We ran r²SCAN on Nb4Ca3NaO12 (Pm) and found that its cell volume per atom is 12.1 Å3/atom.
We ran r²SCAN on Cu3Al (Pmmn) and found that its cell volume per atom is 12.0 Å3/atom.
We ran r²SCAN on BeRaSiS4 (I-4) and found that its cell volume per atom is 23.4 Å3/atom.
We ran r²SCAN on Sc3Gd5O12 (P1) and found that its cell volume per atom is 14.2 Å3/atom.